First-principles data

Formula	Symmetry	Case	Theory	Remark	Result
HfGeSi2O8	I-4m2, No. 119	(001) in-plane biaxial strain of -3%	GGA-PBEsol	doubtful	strain energy 22.74 meV/atom
CdZnSeTe	P3m1, No. 156	(10-10) in-plane biaxial strain of +1.5%	PET-OMat-S (machine-learned potential)	-	strain energy 3.191 meV/atom; average of the two in-plane principal stresses (tension taken as positive) 1.115 GPa